Computed values

compound & space group & theory & formation energy [eV per atom] \\
\hline
YLaO₂ & R3̄m, #166 & SevenNet-0+D3(BJ) (machine-learned potential) & -2.98 \\